Computed values

With dielectric-dependent PBE0, we obtain for amorphous AlN$_{0.6}$O$_{0.6}$ deposited on Si$_{3}$Ge (remark: a learned potential made the glass; this method failed its lab check) a theoretical insulator gap of 4.699 eV. With DFT-r2SCAN, we obtain for HfRh on BAs(110) an interface energy of 0.44 J/m². With DFT-r2SCAN, we obtain for hydrogen interstitial at the TiN(111)/Si(111) interface (0.65·10¹⁴ at./cm²) (remark: another sort of site lies lower; the contact is strongly strained; an idealized interface; this method failed its lab check) a segregation energy (from the interior of Si) of -2.29 eV and a segregation energy (from the interior of TiN) of -3.19 eV. Calculations on an Y0.5La0.5ScO3/Pb0.5Sr0.5TiO3 heterostructure, (001) orientation, at the in-plane lattice constant of Pb0.5Sr0.5TiO3 with a dielectric-dependent hybrid+SOC (remark: this method failed a lab check: barrier for electrons) yield an electron barrier from the first layer into the second of -2.811 eV. Calculations on an InP$_{0.875}$As$_{0.125}$/In$_{0.9375}$Ga$_{0.0625}$As$_{0.5}$P$_{0.5}$ heterostructure, (110) orientation, at the in-plane lattice constant of InP with HSE06+SOC yield an electron barrier from the first layer into the second of -0.146 eV, a hole barrier from the first layer into the second of -0.220 eV, a theoretical first layer's gap of 1.244 eV and a theoretical second layer's gap of 0.879 eV. With r2SCAN with HSE06 band edges, we obtain for a Mo$_{3}$S$_{4}$/Si(001) Schottky junction (remark: this method failed its lab check) an electron barrier of 0.45 eV and a hole barrier of 0.67 eV. Calculations on an Er$_{3}$Si$_{5}$/diamond(110) Schottky junction with DFT-r2SCAN yield an interface energy of 3.81 J/m². Calculations on an Ag(111) [Fm$\bar{3}$m]/TeO$_{2}$(101) [P4$_{1}$2$_{1}$2] stack with r2SCAN+rVV10 with HSE06 band edges (remark: this method failed a lab check: a barrier's change between two metals on one substrate) yield an electron barrier of 1.25 eV and a hole barrier of 2.87 eV.